compound, symmetry, method, average QTAIM atomic volume of Li [Å³], average QTAIM atomic volume of Ce [Å³], average QTAIM atomic volume of Ni [Å³], average QTAIM atomic volume of S [Å³]
LiCe2NiS5, "Cmc21, orthorhombic", r2SCAN meta-GGA, 3.6, 18.8, 11.6, 25.1